First-principles data

With HSE06, we obtain for Mn_Sn in rutile SnO2 [P42/mnm] (charge +1, spin 2, about C2v symmetry, nucleus: Sn with 6 O at 2.05 to 2.11 Å, 3.7 Å from the atom with the most spin, mean of 4 alike) (remark: the isotropic part lacks core polarization) an isotropic ¹¹⁹Sn hyperfine coupling constant A_iso of -13.2 MHz and an A_dip(¹¹⁹Sn) (A∥ = A_iso + 2A_dip) of -0.62 MHz.